First-principles data

r2SCAN predicts that Sc6Zn3Ga in P21/m has a nearest neighbours (Sc–Zn) of 2.73 Å, a nearest neighbours (Sc–Ga) of 2.74 Å and a nearest neighbours (Sc–Sc) of 2.96 Å.